First-principles data

compound, space group, functional, volume [Å3/atom]
ZnFeCo2, "P4/mmm, tetragonal", TM, 11
ZnLi2SiS2Te2, "C2, monoclinic", vdW-DF-C09, 23